cubic carbon (space group Fd-3m), Mn in an interstitial position, net charge +1 e by DFT-HSE06 (remark: from a small supercell, whose images affect the defect strongly) => dNN(Mn–C) 1.74 Å, radial force constant of the shortest Mn–C pair 20.7 eV/Å², Mn–C distance (2nd to 4th nearest C atoms) 1.74 Å, bond-stretching force constant between manganese and each of its 2nd to 4th closest carbon atoms 25.5 eV/Å², manganese–carbon separation for the 5th to 7th closest neighbouring carbon atoms 1.89 Å, Mn–C stretching force constant for the 5th to 7th nearest C atoms 16.9 eV/Å²